Simulation summary

PBEsol run on BaCaSbBr [R-3m] (remark: doubtful) finished: hole eff. mass (directional harmonic avg.) = 2.344 m0
rSCAN run on MoPtTe4 [P-3m1] finished: magnetization M = 0.38 μB per atom
LDA run on Cs2PbCl2At2 [I4/mmm], at 1.5 gigapascals finished: average volume per atom = 38.4 Å^3/atom
MACE-MPA-0 (machine-learned potential) run on SrZrSO6 [P312] finished: stiffness matrix element C44 = 34.05 GPa, VRH Poisson's ratio = 0.304, polycrystalline longitudinal elastic wave velocity vl = 6.064 km/s, isotropic aggregate VS = 3.219 km/s, Debye temperature from elastic constants = 449.6 K
HSE06 run on FeCuP [P4/nmm] finished: stiffness matrix element C33 = 321.6 GPa, stiffness matrix element C44 = 45.29 GPa, VRH Poisson's ratio = 0.318
PBEsol run on Nb2PtAl3 [P3m1] finished: average volume per atom = 16.2 Å^3/atom
HSE06 run on Ge2SnSi5 [Cm] finished: enthalpy of mixing ΔH_mix from the Cmme end members GeSi3 and GeSn3 = 53.49 meV per atom
LDA run on In2Ga2Sb3As [P3m1], biaxial ε∥ = +3%, (0001) plane finished: average volume per atom = 30.7 Å^3/atom
PBEsol run on TaAu4 [C2/m] finished: average of the 12 shortest interatomic distances from the Ta site = 2.869 Å
r2SCAN run on CsAlSi [P-6m2] (remark: doubtful: two programs disagree under PBEsol) finished: mean phonon thermal conductivity κph at a temperature of 300 K = 10.37 W/(m·K), phonon thermal conductivity κph in the plane normal to c at 300 K = 13.99 W/(m·K), c-axis lattice thermal conductivity at 300 K = 3.127 W/(m·K), lattice thermal conductivity (κxx + κyy + κzz)/3 at 300 K with one isotope per element = 10.47 W/(m·K)
r2SCAN run on LaLu3O6 [Pmn21], biaxial ε∥ = +2%, (100) plane (remark: without LO-TO splitting) finished: highest optical phonon frequency at Γ = 587 cm⁻¹
HISS run on Ag3SO4F [P-43m], at 16 gigapascals (remark: without LO-TO splitting) finished: highest optical phonon frequency at Γ = 1206 cm⁻¹
PBEsol run on Rh2CuAl [Fm-3m] finished: average volume per atom = 12.8 Å^3/atom
TM run on Hf3ZrC4 [P-6m2] finished: ΔEf = -0.88 eV/atom
r2SCAN run on WMo5 [C2/m] finished: average volume per atom = 15.7 Å^3/atom
HSE06 run on Ti2Zr4N3 [Cm] finished: electronic DOS in a window of about ±0.2 eV centered on the Fermi energy = 0.337 states/eV per atom
r2SCAN run on SnHgS2 [R-3m] (remark: doubtful: the gap is so narrow that the bands may be inverted) finished: hole eff. mass (directional harmonic avg.) = 0.715 m0
HSE06 run on NiAuIn [Imma], +3% axial strain in the [010] direction (remark: without LO-TO splitting) finished: highest optical phonon frequency at Γ = 238 cm⁻¹
HSE06 run on Ta2NbWAg2 [Cmmm] finished: electronic DOS in a window of about ±0.2 eV centered on the Fermi energy = 0.503 states/eV per atom
HISS+SOC run on Pt2BrCl5I2 [Cm] (remark: doubtful: it includes the strain energy of another functional's geometry) finished: enthalpy of mixing ΔH_mix from the C2/m end members PtCl3I and PtBr3I = -12.38 meV per atom
BLYP run on V3Ni2 [I4/mmm] finished: electronic DOS in a window of about ±0.2 eV centered on the Fermi energy = 1.019 states/eV per atom
SevenNet-l3i5 (machine-learned potential) run on SrAuAs [P-6m2] finished: lowest ω_opt(Γ) (< 0 if imaginary) = 28.79 cm⁻¹
HSE06 run on NbCoNiAl [F-43m], at 4.5 gigapascals (remark: doubtful) finished: average volume per atom = 13.1 Å^3/atom
PET-OMat-S (machine-learned potential) run on Ag2AsS3 [Imm2], biaxial ε∥ = -3%, (100) plane finished: total energy per atom referenced to zero strain = 8.231 meV per atom, mean in-plane stress σ∥ (positive = tensile) = -1.969 GPa